## BaSr11Fe8O24 in C2/m
r2SCAN+U, Reuss's bound at 300 K results
r2SCAN+U Reuss bulk modulus BR at 300 K: 112.9 GPa